Simulation summary

Q: What does PBEsol ΔSCF on r2SCAN+rVV10 geometries give for a surface Cu atom (bonded to 8 Cu, and to I of the adsorbate; 0.1 Å above the adsorbate-free surface's top heavy atom; one of 6 alike) beside reacted SiH2I2 (split into SiH2 (on Cu) and 2 × I (on Cu)) on bare Cu(100) slab (surface concentration Γ = 0.99 nm⁻²) (remark: its lab check passed, but had no case like this; other products may be lower)?
A: The EB(Cu 2p3/2) (EF = 0, calibrated to one experimental line) is 932.57 eV and the Cu 2p3/2 CLS relative to the substrate component is -0.24 eV.